amorphous O₆₀Y₄₀, H at an interstitial site (Hᵢ), mean over sites
functional: r2SCAN
remark: the same calculation in HSE06 failed its lab check; a learned potential made the glass
(0/+) donor level above the valence band: 3.90 eV
(-/0) acceptor level above the valence band: 1.37 eV
(-/+) transition level above the valence band: 2.64 eV

amorphous HfO₂-ZrO₂-La₂O₃-Nb₂O₅ (molar ratio 38.8:36.2:13.1:11.9)
functional: r2SCAN+rVV10
remark: a learned potential made the glass
density ρ: 6.58 g cm⁻³

amorphous ZrO₂-SrO (molar ratio 81:19)
functional: r2SCAN+rVV10
remark: a learned potential made the glass
density ρ: 5.19 g cm⁻³

amorphous Ta₂O₅-La₂O₃-SiO₂-HfO₂ (molar ratio 54.1:26.1:10.8:9)
functional: r2SCAN
remark: a learned potential made the glass
zero-frequency dielectric constant: 19.249

amorphous Al64Hf36 oxide
functional: r2SCAN+rVV10
remark: a learned potential made the glass
average Z*(Al): 2.89 e
average Z*(Hf): 4.67 e
average Z*(O): -2.10 e

amorphous In₂O₃-doped SnO₂ (22.7 mol% In₂O₃)
functional: r2SCAN+rVV10
remark: a learned potential made the glass
density ρ: 6.74 g cm⁻³

amorphous N₁₄Si₈₆ (mass density 2.344 g cm⁻³)
functional: r2SCAN+rVV10
remark: a learned potential made the glass
E-modulus: 122.926 GPa
average atomic coordination: 3.827
mean bond length ⟨d⟩: 2.236 Å
formation energy relative to the pure elements: 0.009 eV atom⁻¹
hydrostatic pressure P: -1.501 GPa

amorphous SiO₀.₈₂N₀.₇₉
functional: r2SCAN+rVV10
remark: a learned potential made the glass; this method failed its lab check; its conductivities tend to be low
100 K thermal conductivity by the Allen-Feldman (AF) method: 0.456 W/m-K
150 K thermal conductivity by the Allen-Feldman (AF) method: 0.705 W/m-K
200 K thermal conductivity by the Allen-Feldman (AF) method: 0.892 W/m-K
250 K thermal conductivity by the Allen-Feldman (AF) method: 1.03 W/m-K
400 K thermal conductivity by the Allen-Feldman (AF) method: 1.29 W/m-K
500 K thermal conductivity by the Allen-Feldman (AF) method: 1.38 W/m-K

amorphous Te₂₆.₃Sb₂₃Se₂₀.₇Si₁₈Ge₁₂
functional: r2SCAN+D3
remark: a learned potential made the glass
energy of formation (E_form): -0.046 eV atom⁻¹

amorphous HfSiO4, Hf on Si's site
functional: HSE06
remark: this method failed its lab check; a learned potential made the glass
site-to-site standard deviation of the ε(+1/0) transition level relative to the valence band maximum: 0.20 eV

amorphous HfO₂-Y₂O₃-TiO₂ (molar ratio 63.8:22.7:13.5)
functional: r2SCAN+rVV10
remark: a learned potential made the glass
density ρ: 7.395 g cm⁻³
E-modulus: 145.259 GPa
average cation coordination number: 6.426
mean bond length ⟨d⟩: 2.171 Å
formation energy relative to the pure elements: -3.763 eV atom⁻¹

amorphous Si₀.₆₉Y₀.₃₁O₁.₁₂N₀.₄₈
functional: a learned potential
density ρ: 3.495 g cm⁻³
number density (ρN): 76.507 atoms/nm³
average cation coordination number: 4.765

amorphous Al68Mg23B9 oxynitride with 9% N
functional: r2SCAN+rVV10
remark: a learned potential made the glass
density ρ: 2.96 g cm⁻³

amorphous Ga₄₀O₆₀, substitutional As impurity at the Ga site (As_{Ga}), mean over sites
functional: HSE06
remark: this method missed its lab check; a learned potential made the glass
E_vert(+1→+2) referenced to the valence band maximum: 0.67 eV
E_CBM − ε_vert(+1→+2): 3.07 eV
E_vert(+1→0) referenced to the valence band maximum: 3.48 eV
E_CBM − ε_vert(+1→0): 0.27 eV
E_vert(0→+1) referenced to the valence band maximum: 0.28 eV
E_CBM − ε_vert(0→+1): 3.47 eV

amorphous Al₂₀La₂₀O₆₀, substitutional Si impurity at the Al site (Si_{Al}), mean over sites, Fermi level at the valence band's top, against Si and fcc Al
functional: r2SCAN
remark: the same calculation in HSE06 failed its lab check; a learned potential made the glass
formation energy in charge state +1: -1.96 eV
formation energy in charge state 0: 2.00 eV
formation energy in charge state -1: 5.55 eV

amorphous Se₅₃As₃₁Ge₁₆
functional: r2SCAN with HSE06's shift
remark: a learned potential made the glass
RI at 1550 nm: 2.773